First-principles data

[r²SCAN molecular dynamics] initially bare TiN(100), then modified (N replaced by O: 1.4 per nm²), recoil ejection of TiO from the surface, kick along the outward normal to the group TiO as a whole with ligands that it shared with its neighbours, which has 4 Ti-N and 4 O-Ti bonds to the surface and whose Ti lies 0.20 Å below the highest atom, 0.71 nm² cell at 0 K, one trajectory after a recoil of 11.17 eV: TiO displacement along the outward normal at t = 9.22 fs = 0.520 Å, TiO displacement along the outward normal at t = 19.4 fs = 1.05 Å, TiO displacement along the outward normal at t = 30.78 fs = 1.56 Å, TiO displacement along the outward normal at t = 44.48 fs = 2.05 Å, TiO displacement along the outward normal at t = 60.38 fs = 2.51 Å, TiO displacement along the outward normal at t = 82.83 fs = 3.04 Å